Calculated properties

According to GGA-PBE, Sr$_{2}$CaHf$_{2}$O$_{7}$ [I4mm, #107] (at a pressure of 3 GPa) has a relative volume change of -2.044 %.
According to LDA, MgLu$_{2}$O$_{4}$ [I4/mmm, #139] (at a pressure of 6 GPa) has a relative volume change of -2.986 %.
At the PBE+D3(BJ) level, lithium niobite [P3m1, #156] (at a pressure of 4 GPa) shows a relative volume change of -2.978 %.
According to GGA-PBEsol, InGaO$_{3}$ [I4/mcm, #140] (at a pressure of 2.5 GPa) has a relative volume change of -1.534 %.
According to GGA-PBE, CsPt$_{2}$Se$_{3}$ [R-3m, #166] (at a pressure of 6 GPa) has a relative volume change of -15.80 %.
According to GGA-PBEsol, hexagonal close-packed ruthenium metal (at a pressure of 5 GPa) has a relative volume change of -1.375 %.
At the LDA level, hafnium titanate [I-4m2, #119] (at a pressure of 10 GPa) shows a relative volume change of -4.594 %.
At the GGA-PBE level, Al4C2Ge [R3m] (at 6 GPa) shows a relative volume change of -5.484 %.
According to GGA-PBEsol, Cu$_{2}$GaAl$_{2}$ [P3m1, #156] (at a pressure of 8 GPa) has a relative volume change of -6.248 %.
According to PBE+D3(BJ), In$_{4}$Ga$_{4}$SSe$_{7}$ [P3m1, #156] (at a pressure of 2 GPa) has a relative volume change of -5.510 %.
According to LDA, Ti$_{2}$Ga [P6$_{3}$/mmc, #194] (at a pressure of 5 GPa) has a relative volume change of -3.270 %.
At the rVV10 level, Sn$_{4}$C$_{9}$Si$_{3}$ [P3m1, #156] (at a pressure of 4 GPa) shows a relative volume change of -4.660 %.
At the GGA-PBEsol level, Ni$_{2}$SSe [P-6m2, #187] (at a pressure of 4.5 GPa) shows a relative volume change of -2.822 %.
According to GGA-PBEsol, TaVO$_{5}$ [I4mm, #107] (at a pressure of 8 GPa) has a relative volume change of -5.110 %.
At the r2SCAN+D3(BJ) level, MoReS$_{4}$ [R3m, #160] (at a pressure of 6 GPa) shows a relative volume change of -9.730 %.
According to GGA-PBEsol, Sr$_{2}$TiSnO$_{6}$ [P4/mmm, #123] (at a pressure of 6 GPa) has a relative volume change of -3.219 %.